Computed values

MVS run on chromium nitride (CrN) in I4/mmm, -2% biaxial strain in the (110) plane finished: net magnetization = 0.00 μ_B/atom
GGA-PBEsol run on Ti4VSe8 in C2/m finished: calculated electronic band gap = 0.00 eV
GGA-PBEsol run on Pt2NiCu9 in Cmmm finished: atomic volume = 11.9 A^3/atom
DFT-LDA run on Hf3TiC2S2 in P-3m1, P-3m1 order with 20% unlike pairs (remark: doubtful: it includes the strain energy of another functional's geometry) finished: ΔE vs. P3m1 order = -0.050 meV atom⁻¹
DFT-LDA run on Sn7Ge6Si in R3m (remark: doubtful: it includes the strain energy of another functional's geometry) finished: formation enthalpy = 0.06 eV/atom
HSEsol run on In4AlP4Sb in Imm2 finished: calculated electronic band gap = 0.92 eV
r²SCAN+D3(BJ) run on HfSn4S8Se2 in C2/m, +1.5% biaxial strain in the (001) plane finished: unit cell dimension a = 23.27 Å, unit-cell edge length b = 3.731 Å, c = 8.546 Å, volumetric mass density = 4.921 g/cm3, avg. NN distance rNN = 2.585 Å, distance from selenium to the closest atom in its first coordination shell = 2.676 Å
r²SCAN run on Ge3Sn2SeTe4 in Imm2, +2% biaxial strain in the (001) plane finished: atomic volume = 29.8 A^3/atom
HSE run on Cs2GeCl5Br in I4mm finished: calculated electronic band gap = 3.28 eV
GGA-PBEsol run on Y3CoGaS7 in P63, spins ferromagnetic finished: net magnetization = 0.08 μ_B/atom
DFT-LDA run on Sc6Ru4FeCo in P4/mmm, +3% uniaxial strain along [100] finished: net magnetization = 0.11 μ_B/atom
SCAN run on ZnBr2 in I-42d finished: calculated Eg (direct) = 3.842 eV
r²SCAN run on Zr4NiGa in P4/mcc, at 6 GPa finished: average DOS within approximately ±0.4 eV of the Fermi level = 1.094 states/eV per atom
HSE run on AgZn2GaO4 in I-42m, at 4 GPa finished: unit cell dimension a = 4.820 Å, c = 8.542 Å, volumetric mass density = 6.231 g/cm3, avg. NN distance rNN = 1.931 Å, distance from oxygen to the closest atom in its first coordination shell = 1.838 Å, longest O–X distance (X = first-shell neighbor) = 1.985 Å
PET-OMat-S (machine-learned potential) run on RuAg4Cu5 in P3m1 finished: atomic volume = 14.5 A^3/atom
vdW-DF3-opt2 run on Hf2TiSe3Te3 in Cm finished: average DOS within approximately ±0.2 eV of the Fermi level = 0.268 states/eV per atom
PET-OMAD-S (machine-learned potential) run on In5P2Sb3 in Imm2 (remark: without LO-TO splitting) finished: highest optical phonon frequency at Γ = 310 cm-1
r²SCAN run on SrPb2Hf3O9 in Cmmm finished: atomic volume = 13.9 A^3/atom
PET-OMat-S (machine-learned potential) run on Al8N2P4SbAs in Fmm2, +4.5% uniaxial strain along [001] finished: atomic volume = 19.1 A^3/atom
r²SCAN run on Ba8Sn3GeP8 in P1, -2.4% biaxial strain in the (001) plane, other dimensions held finished: calculated electronic band gap = 0.54 eV
HSE run on ZnAl4As4S in R3m, -2.4% biaxial strain in the (0001) plane finished: effective mass of electrons = 0.33 m_e
GGA-PBEsol run on ScHfAu4Si2 in Amm2, -2.4% biaxial strain in the (001) plane, other dimensions held finished: average DOS within approximately ±0.2 eV of the Fermi level = 0.283 states/eV per atom, E_strain = 24.09 meV atom⁻¹, average in-plane normal stress (+ tensile, − compressive) = -10.05 GPa
r²SCAN run on Pd2In3 in P-3m1 finished: average DOS within approximately ±0.2 eV of the Fermi level = 0.270 states/eV per atom
WC run on TaNbW2Co8 in P3m1 finished: calculated electronic band gap = 0.00 eV